gas-phase reaction InCl2(NEt2) → InCl(NEt2) + Cl
functional: a collision-limit estimate on ωB97M(2)//PBE0-D3(BJ)
remark: not checked against measurements
upper limit of log10 k∞ (k∞ in s⁻¹) at 200 °C: -23.4
upper limit of log10 k∞ (k∞ in s⁻¹) at 300 °C: -16.3
upper limit of log10 k∞ (k∞ in s⁻¹) at 400 °C: -11.3

gas-phase reaction SnEt3 → SnEt2 + Et
functional: a collision-limit estimate on CCSD(T)//PBE0-D3(BJ)
remark: not checked against measurements
upper limit of log10 k∞ (k∞ in s⁻¹) at 200 °C: 2.9
upper limit of log10 k∞ (k∞ in s⁻¹) at 300 °C: 5.8
upper limit of log10 k∞ (k∞ in s⁻¹) at 400 °C: 7.8